DFT results

* ordered AlP₀.₅As₀.₅ in P3m1, no. 156, under biaxial strain of +2% in the (0001) plane: GFN1-xTB (tight binding) min. optical phonon freq. at Γ (imag. as negative) 70.47 cm^-1